First-principles data

We ran DD-RSH-CAM on a B substitutional on In in zinc-blende InP (F-43m) and found that its only stable charge is 0.00 e.
We ran RPBE//rev-vdW-DF2 on the reaction AlH(acac)* → Al(acac)* + H* on Al/Rh-terminated RhAl(110) (acac: acetylacetonate) (remark: an earlier saddle may be higher) and found that its activation barrier from the adsorbed reactant is 0.12 eV.